r2SCAN meta-GGA predicts that L12 HfPt$_{3}$ in #221 has a D$_{calc}$ of 19.71 g/cc, an average nearest-neighbor distance of 2.833 Å, an a of 4.007 Å and a Hf-site bond length averaged over the 12 nearest neighbours of 2.833 Å.
DFT (PBEsol) gives the strontium magnesium nitride SrMg$_{2}$N$_{2}$ in #164 (-0.75% axial strain in the [1$\bar{1}$00] direction) an average volume per atom of 14 Å³/atom.
PBEsol+SOC predicts that ordered LaIn$_{0.5}$Ga$_{1.5}$Al$_{2}$ in #38 (-1.6% axial strain in the [001] direction) has a theoretical band gap of 0.0 eV.
r2SCAN+SOC predicts that SrZn2Bi2 in P-3m1 has a formation energy of -0.4 eV atom⁻¹.
SCAN+rVV10 predicts that Nb3CrC4 in Pm-3m has a mean density of states in a window of roughly ±0.2 eV centred on E$_{F}$ of 0.285 states/eV per atom, a degree of spin polarisation around E$_{F}$ of -4.59 % and a maximum local spin moment of 2.412 μ_B.
DFT (PBEsol) gives LaPdNiP2 in I-4m2 a minimum optical phonon frequency ω$_{min}$ at the Γ point (imaginary modes negative) of 93.61 1/cm, a ρ$_{ab}$ (phonon-limited, 300 K) of 33.35 μΩ cm, a phonon-induced electrical resistivity in the c direction at 300 K of 19.69 μΩ cm, an electron-phonon coupling strength λ of 0.371 and an electronic mean free path at T = 300 K of 6.552 nm.
r2SCAN meta-GGA predicts that the Al-Hf-Zn compound AlHfZn$_{4}$ in #191 has a ρλ product along [001] of 10.80 10⁻¹⁶ Ω m².
DFT-LDA gives ZnIn3PSe4 in P1 a theoretical band gap of 0.8 eV.
r2SCAN meta-GGA predicts that ZrSi$_{4}$C$_{5}$ in #82 has a hole eff. mass (directional harmonic avg.) of 1.290 mₑ.
DFT (PBEsol) gives the Nb-Li compound Nb$_{4}$Li$_{3}$ in #191 a theoretical band gap of 0.0 eV.
optB88-vdW predicts that ordered IrGa$_{0.5}$Al$_{0.5}$ in #123 (remark: without LO-TO splitting) has an ω$_{max}$(Γ) of 350 1/cm.
HSE06 hybrid DFT gives the rubidium calcium magnesium fluoride Rb$_{2}$CaMgF$_{6}$ in #225 a theoretical E$_{g}$ (direct) of 9.090 eV.
DFT-LDA gives the Pt-Ag-Sn compound Pt$_{2}$AgSn in #225 a theoretical band gap of 0.0 eV.
DFT (PBEsol) predicts that the strontium lead oxide Sr$_{2}$PbO$_{4}$ in #139 (in the Sr$_{2}$GeO$_{4}$ lattice) (remark: without LO-TO splitting) has an ω$_{max}$(Γ) of 1062 1/cm.
r2SCAN-L predicts that the calcium zinc germanide CaZnGe in #129 has an average volume per atom of 21 Å³/atom.
DFT (PBEsol) predicts that the Au-Bi-In compound AuBiIn in #216 has a minimum optical phonon frequency ω$_{min}$ at the Γ point (imaginary modes negative) of 86.13 1/cm.
PET-OMAD-S (machine-learned potential) predicts that Cu2ZnSiSe4 in I-42m (remark: without LO-TO splitting) has an ω$_{max}$(Γ) of 400 1/cm.
vdW-DF3-opt2 predicts that the yttrium palladium zinc germanide YPdZnGe$_{2}$ in #119 has a mean density of states in a window of roughly ±0.2 eV centred on E$_{F}$ of 0.212 states/eV per atom.
r2SCAN meta-GGA gives the lanthanum zinc hafnium oxide La$_{2}$ZnHfO$_{6}$ in #148 a D$_{calc}$ of 7.771 g/cc, an average nearest-neighbor distance of 2.130 Å, an a of 5.762 Å, a cell length c of 13.77 Å and a Hf-site bond length averaged over the 6 nearest neighbours of 2.066 Å.
PET-OMAD-S (machine-learned potential) predicts that ordered HgS$_{0.4}$Se$_{0.6}$ in #160 has a minimum optical phonon frequency ω$_{min}$ at the Γ point (imaginary modes negative) of 16.27 1/cm.
TM predicts that Hf$_{4}$AlN$_{2}$Te in #187 has an average volume per atom of 16 Å³/atom.
SG4 gives BaCuAlSi2 in I-4m2 a C33 of 132.8 GPa, a C44 of 47.28 GPa, a ν$_{VRH}$ of 0.259, a longitudinal sound velocity v$_{l}$ (polycrystalline) of 5.370 km s⁻¹, a transverse wave speed c$_{T}$ in a polycrystalline solid of 3.061 km s⁻¹ and a Debye temperature Θ$_{D}$ from the average sound velocity of 378.9 K.
HSE06+D3(BJ) predicts that Ga2SeS in Cm has a theoretical E$_{g}$ (direct) of 2.653 eV.
HSE06 hybrid DFT predicts that the magnesium indium nitride Mg$_{3}$InN$_{3}$ in #123 (remark: without LO-TO splitting) has an ω$_{max}$(Γ) of 695 1/cm.